| Compound | Space group | System | Functional | ΔE_sub [eV] |
|---|---|---|---|---|
| Ga2Ni3La2 | No. 11 | indium substituting for gallium, 1/8 substitution | DFT-r2SCAN | 0.4 |